Formula; Space group; Functional; Energy separation to the next valence band of the same spin [eV]
TcCrO4Cl; P-1; r2SCAN+U; 0.13